## interstitial N transport along the Σ3 (112)[1-10] symmetric tilt grain boundary of CsCl-prototype IrAl
GGA-PBEsol results
remark: not checked against measurements
segregation energy of the defect from the IrAl lattice interior (negative = trapped at the boundary): -1.74 eV